Q: What does r²SCAN give for La2Ru3Ir [R-3m]?
A: The stiffness coefficient c11 is 183 GPa, the stiffness coefficient c12 is 169 GPa, the stiffness coefficient c13 is 140 GPa, the stiffness coefficient c33 is 181 GPa, the stiffness coefficient c44 is 28.5 GPa and the stiffness coefficient c14 is 9.2 GPa.